First-principles data

Be7O6S (space group R3, no. 146) was studied in r²SCAN+rVV10, where its net moment equals 0.00 μB per atom. Within DFT-r2SCAN, VNiPd (space group Pmmn, no. 59) is found to have a net moment of 0.00 μB per atom. Within r²SCAN+rVV10, PdPtS4 (space group P21/c) is found to have a net moment of 0.00 μB per atom. Within r²SCAN+rVV10, HgZn4Te5 (space group R3m) is found to have a net moment of 0.00 μB per atom. Within DFT-r2SCAN, Cu3Be8Zn (space group R3m, no. 160) is found to have a net moment of 0.00 μB per atom. Within DFT-r2SCAN, RbCu3S2 (space group P-3m1, no. 164) is found to have a net moment of 0.00 μB per atom. NbOCl2 (space group C2, no. 5) was studied in r²SCAN+D4, where its net moment equals 0.00 μB per atom. Within DFT-r2SCAN, Al3TeS2 (space group Cm, no. 8) is found to have a net moment of 0.00 μB per atom. Within DFT-r2SCAN, Co5BeGa4 (space group P4/mmm) is found to have a net moment of 0.00 μB per atom. Within DFT-r2SCAN, Ag4Ir4O13 (space group F-43m, no. 216) (remark: the magnetic order is undecided) is found to have a net moment of 0.01 μB per atom. Within r²SCAN+rVV10, CuBTe2 (space group Pna21, no. 33) is found to have a net moment of 0.00 μB per atom. FeRhSi2 (space group P21, no. 4) was studied in DFT-r2SCAN, where its net moment equals 0.00 μB per atom.